Simulation summary

trigonal CuCo2IrTe6 (P-31m, No. 162)
functional: r²SCAN
ρ: 8.59 g cm⁻³
energy above the convex hull of competing phases: 66 meV/atom
cohesive energy of the solid: 3.57 eV/atom
N(E_F): 0.44 per eV per atom

rhombohedral Zr3Ti4N8 (R-3m, No. 166)
functional: r²SCAN
formation energy per atom: -1.83 eV/atom